First-principles data

MgLaSi in P4/nmm was studied in r2SCAN, where its density equals 4.35 g/cm3, its cohesive energy equals 4.02 eV per atom and its electronic DOS g(E_F) equals 0.291 per eV per atom.